DFT results

At the r2SCAN meta-GGA level, MgAlH5 (space group C2221) shows a mean Bader charge (Mg) of 1.68 e, a mean Bader charge (Al) of 2.37 e and a mean Bader charge (H) of -0.81 e.